Simulation summary

At the DFT (r2SCAN) level, Mn4FeAl5 in P4/mmm shows a bulk modulus B of 104 GPa.
At the r2SCAN+rVV10 level, ikunolite (Bi4S3) shows a bulk modulus B of 37 GPa.